Computed values

DFT (r2SCAN) predicts that BaSiTe3 (010) (#2) (slab thickness = 7.7 Å) has an electron affinity (EA) of 3.79 eV. hybrid DFT (HSE06) predicts that Si (010) (#11) (slab thickness 3.8 Å, H-passivated) has an electron affinity (EA) of 2.32 eV. DFT (r2SCAN) gives Tl5Cl3Br2 (010) (#12) (slab thickness = 8.8 Å) an electron affinity (EA) of 2.37 eV. hybrid DFT (HSE06) gives the (11-20) surface of In5N4P (R3m) (7.2 Å film) an electron affinity (EA) of 4.47 eV. DFT (r2SCAN) predicts that vacancy-ordered double perovskite Cs2HfBr6 (111) (slab thickness = 18.7 Å) has an electron affinity (EA) of 2.80 eV. HSEsol predicts that Hf3N4 (001) (#12) (slab thickness = 10.8 Å) has an electron affinity (EA) of 3.30 eV. SOGGA predicts that InAl2As3 (010) (#9) (slab thickness = 12.3 Å) has an electron affinity (EA) of 4.08 eV. DFT (LDA) gives SrMgSe2 (11-20) (#166) (slab thickness = 10.3 Å) an electron affinity (EA) of 3.13 eV. hybrid DFT (HSE06) gives Tl2ZrF6 (10-10) (#164) (slab thickness = 5.3 Å) an electron affinity (EA) of 1.72 eV. DFT (r2SCAN) gives In2Ga3N3As2 (010) (#8) (slab thickness = 7.2 Å) an electron affinity (EA) of 4.16 eV. MS0 gives the (100) surface of Ag3AsS4 (Pmn21) (15.5 Å film) an electron affinity (EA) of 4.41 eV. DFT (PBEsol) gives CdGaNO (100) (#29) (slab thickness = 11.6 Å) an electron affinity (EA) of 4.74 eV. r2SCAN+D3(BJ)-ATM gives perovskite YGaO3 (100) (slab thickness = 11.1 Å) an electron affinity (EA) of 3.11 eV. DFT (PBEsol) predicts that KScRu2O6 (100) (#44) (slab thickness = 5.6 Å) (remark: doubtful) has an electron affinity (EA) of 3.70 eV. HSEsol predicts that a (010) film of TlF (about 9 Å thick) has an electron affinity (EA) of 2.49 eV. DFT (PBEsol) gives Mg2Cd3S4Te (11-20) (#160) (slab thickness = 6.3 Å) an electron affinity (EA) of 3.86 eV. HISS gives NaGeBiTe3 (11-20) (#156) (slab thickness = 6.5 Å) an electron affinity (EA) of 4.03 eV. optB88-vdW predicts that a sheet of Hf2SnS6 (#162) (thickness of 3 layers) has an electron affinity (EA) of 6.18 eV. TM predicts that GaAlNAs (110) (#17) (slab thickness = 7.1 Å) has an electron affinity (EA) of 4.20 eV. HISS+SOC gives MgSe2 (001) (#12) (slab thickness = 9.7 Å) an electron affinity (EA) of 4.24 eV. DFT (r2SCAN) predicts that RbSnInCl6 (11-20) (#149) (slab thickness = 3.5 Å) has an electron affinity (EA) of 3.75 eV. sX-LDA gives the (10-10) surface of NaSrBi (P-62m) (21.6 Å film) an electron affinity (EA) of 2.83 eV. DFT (LDA) predicts that Al2PSb (110) (#122) (slab thickness = 8.2 Å) has an electron affinity (EA) of 4.49 eV. DFT (r2SCAN) gives the (100) surface of Rb5H3Cl2 (C2/m) (18.7 Å film) an electron affinity (EA) of 0.32 eV.